Calculated properties

| Crystal | Symmetry | System | Theory | Result |
|---|---|---|---|---|
| hexagonal ordered BaGe<sub>1.5</sub>Si<sub>0.5</sub> | P-6m2 | - | hybrid DFT (HSE06) | N(E) within ~0.2 eV of E<sub>F</sub> 0.460 states/eV per atom |
| Sn2TaSe4Te2 | C2/m | +1% biaxial strain in the (001) plane | HSE06+D3(BJ) | N(E) within ~0.2 eV of E<sub>F</sub> 0.205 states/eV per atom; E<sub>strain</sub> 1.121 meV atom⁻¹; average in-plane stress (tensile positive) 0.675 GPa |
| SrGaSi | Pmmm | - | DFT (r2SCAN) | N(E) within ~0.2 eV of E<sub>F</sub> 0.334 states/eV per atom; intraband plasma frequency ω<sub>p</sub> (isotropic average) 3.868 eV; product of resistivity and electron mean free path, averaged over directions 21.67 10⁻¹⁶ Ω m² |
| rhombohedral Ta<sub>3</sub>C<sub>2</sub> | R-3m | - | DFT (r2SCAN) | N(E) within ~0.2 eV of E<sub>F</sub> 0.268 states/eV per atom; intraband plasma frequency ω<sub>p</sub> (isotropic average) 5.275 eV; basal-plane Drude plasma energy ħω_p 4.504 eV; ω<sub>p</sub> ∥ c 6.551 eV; product of resistivity and electron mean free path, averaged over directions 13.40 10⁻¹⁶ Ω m²; (ρλ)_ab 17.60 10⁻¹⁶ Ω m² |
| tetragonal Ta<sub>2</sub>NbC<sub>2</sub>Si | I4mm | - | optB86b-vdW | N(E) within ~0.2 eV of E<sub>F</sub> 0.255 states/eV per atom |
| hexagonal ZnRh<sub>3</sub> | P-6m2 | - | hybrid DFT (HSE06) | N(E) within ~0.2 eV of E<sub>F</sub> 0.638 states/eV per atom; ⟨v<sub>F</sub>⟩ 5.201 10⁵ m/s |
| SrSbAs | P3m1 | - | hybrid DFT (HSE06) | N(E) within ~0.2 eV of E<sub>F</sub> 0.203 states/eV per atom |
| tetragonal SrPd<sub>2</sub>GeP | I4mm | - | LDA (VWN) | N(E) within ~0.2 eV of E<sub>F</sub> 0.471 states/eV per atom |
| monoclinic InAl<sub>2</sub>NAs<sub>2</sub> | Cm | at 4 GPa | DFT-PBEsol | N(E) within ~0.2 eV of E<sub>F</sub> 0.100 states/eV per atom |
| Ru2AgCu5 | P4/mmm | - | MS1 | N(E) within ~0.2 eV of E<sub>F</sub> 0.455 states/eV per atom |
| Ba2CuZnAl2 | P-6m2 | - | rSCAN | N(E) within ~0.2 eV of E<sub>F</sub> 0.919 states/eV per atom |
| monoclinic Ge<sub>3</sub>PbC<sub>4</sub> | Pm | - | DFT-PBEsol | N(E) within ~0.2 eV of E<sub>F</sub> 0.215 states/eV per atom |